Calculated properties

When an O atom (of a hydroxyl; neighbours Zn at 2.01 Å (which has 6 O), In at 2.18 Å (5 O), In at 2.36 Å (6 O); H at 0.967 Å; 0.97 Å from the defect) at interstitial H (charge +1; as a hydroxyl; nearest metals Zn at 2.4 Å, In at 2.5 Å, Ga at 2.6 Å, Ga at 2.9 Å and In at 2.9 Å) in amorphous In-Ga-Zn-O (In:Ga:Zn = 3:1:2) is calculated with LAK on r2SCAN geometries (remark: such values missed their lab check; a learned potential made the glass; includes a lasting rearrangement of the glass), the ¹⁷O QCC (C_Q) is -6.68 MHz and the electric field gradient asymmetry parameter is 0.60.